Formula; Space group; lab value; Theory; Result
rhombohedral sodium yttrium oxide (NaYO₂); R3̄m, #166; -; r2SCAN shifted to the HSE06 gap; "refractive index at 589 nm (across c) 1.86; refractive index at 589 nm (along c) 1.77"
trigonal trifluorophosphine oxide (POF₃); P3̄m1, #164; -; r2SCAN+rVV10 shifted to the HSE06 gap; "refractive index at 589 nm (across c) 1.39; refractive index at 589 nm (along c) 1.44"
monoclinic BaV₂TeO₈; P2₁/c, #14; -; r2SCAN shifted to the HSE06 gap; "refractive index at 589 nm (at 6° from c) 2.05; refractive index at 589 nm (along b) 2.15; refractive index at 589 nm (nearly perpendicular to the bc plane) 2.18"
orthorhombic magnesium aluminium oxide (MgAl₂O₄); Pnma, #62; MgAl2O4 (spinel, Fd-3m): refractive index 1.723 (at 589 nm), refractive index 1.719 (ceramic, at 546 nm); r2SCAN shifted to the HSE06 gap; "refractive index at 589 nm (along a) 1.70; refractive index at 589 nm (along b) 1.71; refractive index at 589 nm (along c) 1.68"
monoclinic Nd(SH)₂Cl; P2₁/m, #11; -; r2SCAN shifted to the HSE06 gap; "refractive index at 589 nm (at 19° from c) 2.11; refractive index at 589 nm (at 48° from a) 2.14; refractive index at 589 nm (along b) 2.15"
K3Ga2(PO4)3; Pna21; -; r2SCAN shifted to the HSE06 gap; "refractive index at 589 nm (along a) 1.54; refractive index at 589 nm (along b) 1.54; refractive index at 589 nm (along c) 1.53"
monoclinic Cd₂P₃I; C2/c, #15; -; r2SCAN shifted to the HSE06 gap; "refractive index at 589 nm (along b) 3.36; refractive index at 589 nm (at 22° from a) 3.40; refractive index at 589 nm (at 31° from c) 3.45"
rhombohedral AlSiS; R3̄m, #166; -; r2SCAN+rVV10 shifted to the HSE06 gap; "refractive index at 589 nm (across c) 2.91; refractive index at 589 nm (along c) 2.82"
rhombohedral K₃(B₁₂H₁₂)Cl; R3̄m, #166; -; r2SCAN shifted to the HSE06 gap; "refractive index at 589 nm (across c) 1.78; refractive index at 589 nm (along c) 1.77"
tetragonal CsOsO₄; I4₁/a, #88; -; r2SCAN shifted to the HSE06 gap; "refractive index at 589 nm (across c) 1.73; refractive index at 589 nm (along c) 1.81"
Ba2LaGaSe5; Cmc21; -; r2SCAN+rVV10 shifted to the HSE06 gap; "refractive index at 589 nm (along a) 2.70; refractive index at 589 nm (along b) 2.57; refractive index at 589 nm (along c) 2.72"
monoclinic BaCaNiF₇; P2₁/c, #14; -; r2SCAN+U shifted to the HSE06 gap; "refractive index at 589 nm (at 21° from a) 1.54; refractive index at 589 nm (along b) 1.61; refractive index at 589 nm (at 24° from c) 1.66"